Simulation summary

When the reaction Ru(dmpd)2(g) + 14 (CH3)2NNH2(g) → Ru(s) + 14 CH3NCH2(g) + 14 HCN(g) + 25 H2(g) (dmpd: 2,4-dimethylpentadienyl) is calculated with optB88-vdW//rev-vdW-DF2 (remark: this method missed its lab check, putting depositions too far uphill), the ΔEel for the reaction is 24.81 eV, the free energy of reaction, ΔGr, at 200 °C and a partial pressure of 1 bar for each gas is -8.69 eV, the free energy of reaction, ΔGr, at 300 °C and a partial pressure of 1 bar for each gas is -14.18 eV and the free energy of reaction, ΔGr, at 400 °C and a partial pressure of 1 bar for each gas is -19.75 eV.
When β-Si3N4(0001) with 6.0 OH and 6.0 NH per nm², after replacing 4.0 OH per nm² by F (1.50 nm² surface cell) is calculated with r2SCAN+rVV10 (remark: the starting surface has a lower form), the E_vac(modified) − E_vac(unmodified), each relative to the potential deep in the slab is -0.26 eV.
When the gas-phase reaction BH2Ph → BH2 + Ph is calculated with PBE0-D3(BJ) (remark: not checked against measurements), the BDE_298 is 495.2 kJ/mol and the reaction entropy at a temperature of 298 K and a pressure of 1 bar is 169 J/(mol K).
When an O atom (bonded to 1 In, 1 Ga and 1 Zn; 2.43 Å from the defect) at an O vacancy (charge 0; the missing O was bonded to 2 In and 2 Zn; nearest metals In at 1.7 Å, Zn at 1.8 Å, In at 2.4 Å, Ga at 3.0 Å and Zn at 3.5 Å) in amorphous InGaZnO4 is calculated with r2SCAN (remark: not checked against measurements; a learned potential made the glass; includes a lasting rearrangement of the glass; with the core hole its sign may differ), the O 1s binding energy shift in the initial-state approximation, relative to the O mean in the pristine film is -0.06 eV and the initial-state oxygen 1s core-electron binding energy minus that of the same atom without the defect is 0.16 eV.
We ran r2SCAN+rVV10 on MoO2Br2 adsorbed on a full inhibitor layer of aniline (bound by aniline → C6H6N* + ½ H2; 2.6 per nm²) on clean molybdenum (110) surface (1.54 nm² supercell) (remark: the adsorbed precursor has a lower state, perhaps behind a barrier; the inhibitors move aside, over an unknown barrier) and found that its minimum Mo(molecule)–N(inhibitor) distance is 2.16 Å, its shortest adsorbate–surface O–Mo distance (O of the adsorbate, Mo of the surface) is 1.90 Å, its precursor Mo height above the top non-hydrogen atom of the undisturbed layer is 1.4 Å and its total Bader charge of the adsorbed molecule is -0.78 e.
When the aqueous cleavage of the Si-N bond of Si(OSi(OH)3)(OH)2-NHSiH3 (a cluster model of nitride with silica on it) by HF2⁻ (3 extra explicit H2O, [etchant] = 1 M, associative pathway) is calculated with LC-ωPBE-D3(BJ)/SMD//B3LYP-D4 (remark: this method missed its lab check; the change with temperature is unreliable; ωB97M-V's Si-N barriers are far below those from measured etch rates), the lg(k/s⁻¹) per bond from Eyring theory at 80 °C and c(etchant) = 1 mol/L is 4.2.
We ran LAK on BaAu (Pnma) (r2SCAN-optimized geometry with lattice parameters b < c < a) and found that its ballistic conductance per unit area across the (001) plane is 0.266 ×10¹⁵ S/m², its ballistic conductance per unit area across the (100) plane is 0.246 ×10¹⁵ S/m², its ballistic conductance per unit area across the (010) plane is 0.319 ×10¹⁵ S/m², its ballistic conductance per unit area across the (110) plane is 0.303 ×10¹⁵ S/m², its ballistic conductance per unit area across the (101) plane is 0.266 ×10¹⁵ S/m² and its ballistic conductance per unit area across the (011) plane is 0.295 ×10¹⁵ S/m².
When a surface Al atom (bonded to 3 O, and to N of the adsorbate; 0.3 Å above the adsorbate-free surface's top heavy atom; one of 3 alike) beside intact adsorbed Hf(NEtMe)4 on bare α-Al2O3(0001) (coverage 0.73 per nm²) is calculated with PBEsol ΔSCF on r2SCAN+rVV10 geometries (remark: its lab check passed, but had no case like this), the ΔEB(Al 2p3/2) relative to the substrate line is -0.59 eV.
We ran ωB97M-V/SMD//B3LYP-D4 with 12 explicit outer waters on the [Ru(C3H4N2)(H2O)5]3+ cation in aqueous media (octahedral, doublet, ligand bound by 1 ring N, protonated at ring N; ligand, in any protonation state: pyrazole) and found that its summed IAO partial charge of the outer waters is 0.88 e.
We ran r2SCAN on an O atom (bonded to 3 Ga; 3.32 Å from the defect) at an O vacancy holding one H (charge +1; as H on metal; the missing O was bonded to 4 Ga; nearest metals Ga at 1.8 Å, Ga at 2.1 Å, Ga at 2.2 Å, Ga at 2.3 Å and Ga at 3.4 Å) in amorphous Ga2O3 (remark: not checked against measurements; a learned potential made the glass; without the cell's charged background, about 0.2 eV higher per unit of positive charge; with the core hole its sign may differ) and found that its O 1s binding energy shift in the initial-state approximation, relative to the O mean in the pristine film is -0.02 eV and its initial-state oxygen 1s core-electron binding energy minus that of the same atom without the defect is 0.26 eV.
When Ca-doped polar orthorhombic (Pca2_1) Hf0.5Zr0.5O2 with Ca on 3.12% of cation sites, compensating vacancies on 1.56% and uncompensated vacancies on 1.56% of the O sites (stress-free boundary conditions, one quasirandom Zr16Hf15CaO62 simulation cell, whole-cell polarization switching that swaps polar and spacer layers) is calculated with r2SCAN (remark: the same calculation in r2SCAN+rVV10 missed its lab check; real films switch at far lower fields), the intrinsic switching field from the maximum slope of the energy path, forward is 9.5 MV/cm and the theoretical intrinsic coercivity from the steepest slope of the polarization-reversal path, backward is 8.2 MV/cm.
When the gas-phase reaction BCl2(acac) → BCl(acac) + Cl (acac: acetylacetonato) is calculated with a collision-limit estimate on CCSD(T)//PBE0-D3(BJ) (remark: not checked against measurements), the log10 of an upper bound on the high-pressure rate constant in s⁻¹ at 200 °C is -17.8, the log10 of an upper bound on the high-pressure rate constant in s⁻¹ at 300 °C is -11.7 and the log10 of an upper bound on the high-pressure rate constant in s⁻¹ at 400 °C is -7.4.
We ran PBEsol ΔSCF on r2SCAN+rVV10 geometries on a Cl atom (bonded to Ti of the surface) of the adsorbed product of the step MoO2Cl2 → MoO2Cl* + Cl* on pristine anatase TiO2(101) (adsorption density 0.86 nm⁻²) (remark: not checked against measurements; the product may have lower forms) and found that its chemical shift ΔEb of the chlorine 2p3/2 binding energy relative to chlorine bonded to molybdenum in MoO2Cl2 vapour is -3.38 eV.
We ran r2SCAN on a Zn atom (bonded to 4 O; 2.11 Å from the defect) at an O vacancy holding one H (charge -1; as H on metal; the missing O was bonded to 2 Ga and 2 Zn; nearest metals Ga at 1.3 Å, Zn at 1.8 Å, Zn at 2.1 Å, Zn at 3.2 Å and Zn at 3.4 Å) in amorphous ternary oxide containing gallium and zinc in a mole ratio of 1 to 1 (remark: such values missed their lab check; a learned potential made the glass; metals trap two of the electrons, and in HSE06 such forms are almost never as stable as charge +1) and found that its C_Q(⁶⁷Zn) is -16.6 MHz and its electric-field-gradient (EFG) asymmetry η is 0.57.
When CaPtSi (Pnma) (r2SCAN cell and atomic positions, with c > a > b) is calculated with PBEsol, the ballistic conductance per unit area across the (111) plane is 0.506 ×10¹⁵ S/m².
When RhH(PF3)4* ⟶ Rh(PF3)4* + H* at the Si-terminated (011) facet of RhSi (MnP structure type, lattice constants b < a < c) is calculated with rev-vdW-DF2 (remark: this method puts whole depositions too far uphill), the reaction energy with each species adsorbed separately is -0.92 eV.
We ran r2SCAN+rVV10 on a shorted capacitor of polar (Pca21) ZrO2 (001) between WSi2(110) electrodes (8 cation planes thick, tetragonal WSi2 strained to fit the film, abrupt single-domain model, polarization counted from cubic fluorite, at the interface that the polarization points away from) (remark: not checked against measurements; the electrode is strained by up to 7.2%) and found that its distance between the film's outermost cation plane and the first electrode plane is 3.26 Å, its interface-plane rumpling on the electrode side is 1.22 Å, its Q_Bader/A of the electrode's nearer half is 3.90 e/nm², its mean Bader charge q_Bader of the film's outermost O is -1.43 e and its z(outermost O) − z(outermost cations) in the film (z pointing outward) is 1.48 Å.
We ran LAK on r2SCAN geometries on an In atom (bonded to 6 O; 2.66 Å from the defect) at interstitial H (charge +1; as a hydroxyl; nearest metals Ga at 2.4 Å, In at 2.7 Å, Ga at 2.8 Å, In at 2.8 Å and In at 2.8 Å) in amorphous InGaZnO_x (In/Ga/Zn molar ratio 4/2/3) (remark: such values missed their lab check, which had only other elements; a learned potential made the glass) and found that its ¹¹⁵In NQCC (C_Q) is -144 MHz.
We ran PBEsol at r2SCAN's lattice on the Zr-O pair (Zr(In)–O(i)) in bixbyite diindium trioxide (charge state +1, C1 symmetry) and found that its O–O bond length at the defect is 1.464 Å.
We ran PBEsol + Kubo-Greenwood on a-TaN (liquid-quenched, without atomic vibrations) (remark: the same calculation in r2SCAN missed its lab check on glasses; the true value may be far higher, owing to localization; a learned potential made the glass) and found that its residual resistivity ρ0 is 281 μΩ-cm.
When a C atom (bonded to H, 2 C and Mg; one of 6 alike) of intact adsorbed MgCp2 on a-SiO2 functionalized with OH at 4.1 groups/nm² (adsorption density 0.69 nm⁻²) is calculated with r2SCAN+rVV10 (remark: one small patch, and a learned potential made the glass; the surface is metastable, as it has a lower form; partly dissociated, with a bond stretched by over 18%), the bond distance R(C–H) is 1.08 Å, the bond distance R(C–C) is 1.42 Å, the bond distance R(C–Mg) is 2.37 Å and the vertical offset Δz from the highest non-H atom of the pre-adsorption surface is -1.2 Å.
We ran RPBE on r2SCAN+rVV10 geometries on a shorted MIM structure with iridium-terminated IrAl(001) plates and a (001)-oriented P4mm BaTiO3 insulator (16 cation planes thick, ending in TiO2 below and BaO above, CsCl-type IrAl strained to fit the film, abrupt single-domain model, polarized away from the top interface) (remark: not checked against measurements; the electrode is strained by up to 6.2%; carriers spilled into the film in r2SCAN+rVV10, so barriers and fields reflect a pinned band edge, not the interface) and found that its out-of-plane electric field in the film (negative when opposite to the polarization) is 0.3 MV/cm.
We ran PBEsol on Pd_6 supported on bare W2N(001) with the tetragonal β-Mo2N structure (most stable three-dimensional or standing geometry) (remark: the surface is metastable, as it has a lower form) and found that its smallest Pd-Pd separation within the cluster is 2.53 Å, its d_min(N_surf) is 2.13 Å, its cluster net charge from Bader analysis is -1.85 e, its μ_spin(cluster), Hirshfeld is 0.0 Bohr magnetons and its E_adh, frozen free-cluster reference (positive = bound) is 16.44 eV.
When the cyclo[CH(SiCl)CHCHCHCH] ring adsorbed on Si-terminated IrSi(011) (b < a < c setting) is calculated with r2SCAN+rVV10//rev-vdW-DF2 (remark: the same calculation in rev-vdW-DF2 missed its lab check), the ΔE_form (ref. HCl(g), SiH4(g), CH4(g), H2(g)) is 2.93 eV.
When an O atom (bonded to 2 Ga and 1 Zn; 3.57 Å from the defect) at interstitial H (charge -1; as a hydroxyl; nearest metals Ga at 2.4 Å, Ga at 2.4 Å, Ga at 2.4 Å, Ga at 2.5 Å and Ga at 2.8 Å) in amorphous InGaZnO_x (In/Ga/Zn molar ratio 1/4/1) is calculated with HSE06 on r2SCAN geometries (remark: such values missed their lab check; a learned potential made the glass; it may ionize in a larger cell; metals trap two of the electrons, and in HSE06 such forms are almost never as stable as charge +1), the ¹⁷O quadrupole coupling C_Q (eQV_zz/h) is 5.04 MHz.
When Ti in place of one Ru atom 4.2 Å below the Al/Ru-terminated RuAl(110) surface is calculated with rev-vdW-DF2 (remark: this method missed its lab check on pure metals), the E_sub (Ti replacing Ru, solid Ti and Ru as references) is -0.06 eV.
We ran HSE06 on O_i near the a-SiO2/a-InGaZnO4 interface (host a-InGaZnO4, depth from interface 2: 1.1 Å, bonded neighbors: 3 In at q = +2, 1 Ga and 2 Zn at q = -2) (remark: one site in one model; the glass itself may hold the carrier; the defect moves or rebonds away from this site; not converged with the cell's size; this method missed its lab check) and found that its Fermi level above the amorphous InGaZnO4 VBM at which charge states +2 and +1 have equal formation energy is 0.68 eV, its trap level (+2/+1) below EC of a-InGaZnO4 is 1.95 eV, its Fermi level above the amorphous SiO2 VBM at which charge states +2 and +1 have equal formation energy is 1.84 eV, its trap level (+2/+1) below EC of a-SiO2 is 5.63 eV, its Fermi level above the amorphous InGaZnO4 VBM at which charge states 0 and -2 have equal formation energy is 1.90 eV and its trap level (0/-2) below EC of a-InGaZnO4 is 0.72 eV.
We ran HSE06-D3(BJ)//r2SCAN+rVV10 with a ωB97M-V cluster correction on the etch step (*Si)2SiCl2 → the surface without it + SiCl2(g) (SiCl2 leaving; once the site has reacted with 1 HCl) on Si(100)-(2×1), with one H on each dimer atom (1.18 nm² cell) (remark: not checked against measurements) and found that its ΔE_rxn (to adsorbed products) is 3.00 eV.
When an S vacancy near the interface of amorphous SiO2 on monolayer MoS2 (1.5 Å into the monolayer MoS2 from interface 2, at a site bonded to 3 Mo) is calculated with HSE06+D3(BJ) (remark: one site in one model; the defect moves or rebonds away from this site; a broken-symmetry spin state; this method missed its lab check), the isotropic part of the 95Mo hyperfine tensor at the atom with the largest spin, charge state -1 is 39.4 MHz.
When a threefold-coordinated Si atom with one dangling bond and three C neighbours, near the interface between Al2O3 and 4H-SiC(0001) (0.9 Å into the 4H-SiC from interface 1, the Si face, (0001), of 4H-SiC against Al2O3, Fermi level at the VBM of 4H-SiC, against H2 molecules) is calculated with r2SCAN (remark: one site in one model; not checked against measurements), the E^f (q = +1), H-passivated site as reference is 0.29 eV, the E^f (q = 0), H-passivated site as reference is 1.43 eV and the E^f (q = -1), H-passivated site as reference is 3.56 eV.
When the gas-phase silylation Rh(EtCp)(CO)2 + SiH4 → Rh(SiH3)(CO)2 + EtCpH (EtCpH: 1-ethylcyclopentadiene) is calculated with ωB97M-V//ωB97X-D3(BJ), the quantum tunnelling correction factor at 100 °C from the Eckart model for the highest transition state is 1.8, the quantum tunnelling correction factor at 200 °C from the Eckart model for the highest transition state is 1.4, the quantum tunnelling correction factor at 300 °C from the Eckart model for the highest transition state is 1.3 and the quantum tunnelling correction factor at 400 °C from the Eckart model for the highest transition state is 1.2.
We ran ωB97X-D3(BJ) on gaseous BH2(OEt)⁺ (doublet, cation of: ethoxyborane) and found that its B(center)–H(ligand) distance is 1.223 Å, its B–O interatomic distance is 1.286 Å, its ∠H–B–H is 116 deg and its H–B–O angle is 122 deg.